First-principles data

We ran r2SCAN+rVV10 on a neutral S self-interstitial (S_i) in WMoSSe3 (R3m) (24-atom supercell) (remark: doubtful: the cell, or its vacuum, may be too small for this result) and found that its calculated gap between the highest occupied and lowest unoccupied levels is 0.196 eV.
When a neutral N self-interstitial (N_i) in In2Ga2AlN5 (Cm) (30-atom supercell) is calculated with HSE06, the calculated gap between the highest occupied and lowest unoccupied levels is 0.597 eV, the net μ_spin per cell is 1 μ_B and the largest local spin magnetic moment μ_spin is 0.272 μ_B.
We ran HSE06 on HfPdSi (Pnma) and found that its calculated gap between the highest occupied and lowest unoccupied levels is 0.000 eV.
When Ga12Al6As11TeSb6 (P31m) is calculated with PBEsol, the calculated gap between the highest occupied and lowest unoccupied levels is 0.000 eV.
When neutral antisite Sb on the Ga sublattice (Sb_Ga) (site 4 of 5) in InGa5AlSb7 (Cm) (28-atom supercell) is calculated with HSE06, the calculated gap between the highest occupied and lowest unoccupied levels is 0.000 eV.
When Ge on the Sn site (Ge_Sn) in CaMgSn (P4/nmm) (1 of 8 replaced) is calculated with HSE06, the calculated gap between the highest occupied and lowest unoccupied levels is 0.180 eV.
We ran LDA on CuAlSnSe4 (Imma) and found that its calculated gap between the highest occupied and lowest unoccupied levels is 0.043 eV.
We ran HSE06 on Fe on the Ga site (Fe_Ga) in hexagonal YGaO3 (P6_3cm) (1 of 6 replaced) and found that its calculated gap between the highest occupied and lowest unoccupied levels is 3.649 eV, its net μ_spin per cell is 5 μ_B and its largest local spin magnetic moment μ_spin is 4.065 μ_B.